formula, space group, case, theory, result, experiment
orthorhombic TaNb2CN2 (010) surface, "Imm2, No. 44", 8.8 Å thick, PBEsol, workfunction 3.1 eV, -
monoclinic Hf2NbZr2N5, "C2/m, No. 12", -, SevenNet-0 (machine-learned potential), V/N 12 Å³ per atom, -
tetragonal Nb2RuPt (110) surface, "P4/mmm, No. 123", 8.1 Å thick, PBEsol, workfunction 4.6 eV, -
wurtzite-derived MgGeN2 (100) surface, -, 13.8 Å thick, PBEsol, ionization energy 4.9 eV, -
rhombohedral InScZnO4 (11-20) surface, "R3m, No. 160", 8.5 Å thick, PBE0, calculated lowest direct band-gap energy E_dir 4.187 eV, -
hexagonal Y2In (10-10) surface, "P63/mmc, No. 194", 13.8 Å thick, PBE, workfunction 3.0 eV, -
trigonal Sc2InAl3N6, "P31m, No. 157", -, PBEsol, hole eff. mass (directional harmonic avg.) 3.247 m_0; excess enthalpy over a mechanical mixture of P3m1 InAlN2 and P3m1 ScAlN2 3.096 meV per atom, -
cubic C (110) surface, "Fd-3m, No. 227", "6.3 Å slab, dangling bonds saturated with H", non-SCC DFTB+LJ (tight binding), calculated lowest direct band-gap energy E_dir 8.607 eV, "bulk C (diamond, Fd-3m): smallest direct gap 7.3 eV (Γ25'v to Γ15c)"